r²SCAN run on MnOs (Pm-3m), (110) surface finished: surface energy γ = 2.8 J m-2
an independent-particle absorption spectrum with spin-orbit coupling (r2SCAN, with HSE06's shift) run on tetragonal Tl₂SnTeSe₄ (I4/mcm), gap: HSE06, wavelength: 589, thickness: 500 finished: theoretical optical absorption edge minus bandgap (with SOC) = 0.07 eV, real part of the complex refractive index at 589 nm including spin-orbit effects = 4.61, Δn (589 nm, with SOC) = 1.333
r2SCAN+DMFT at 600 K with J = 0.55 eV and a fixed double counting run on D019 Mn3Ga (P63/mmc), j: 0.55, double counting: fixed, bands: r2scan, kelvin: 600 finished: resistivity change with the assumed scattering rate scaled by 0.1 = 8 %, DMFT power factor in the paramagnetic state at 600 K = 0.0 μW/(cm K²), paramagnetic-state electron thermal conductivity at 600 K from dynamical mean-field theory = 11.0 W/m-K
r²SCAN run on cubic La-Pd-Al compound La₃Pd₆Al₂ (Im3̄m) finished: magnetic moment per atom = 0.1 μB/atom
perturbation theory (r2SCAN) run on MgCdSe2 (P-4m2) finished: ion-clamped dielectric constant passed to AMSET = 5.2
r2SCAN, with independent particles run on tetragonal barium magnesium silicide BaMgSi (P4/nmm), gap: HSE06 finished: film thickness required to reach an optical density of 3 at 193 nm = 64 nm, Re(ñ) of the film at 193 nm = 0.72, 193 nm k value of the film = 1.82
r2SCAN's bands fitted to HSE06's (with spin-orbit coupling) run on tetragonal Ag₄GeO₄ (P4₂/n) finished: electronic band gap used (HSE06 hybrid functional, spin-orbit effects included) = 1.49 eV
r²SCAN run on (212)-oriented tetragonal Hf-Zn-Al compound HfZnAl₂ surface (P4/mmm) finished: surface energy γ = 1.8 J m-2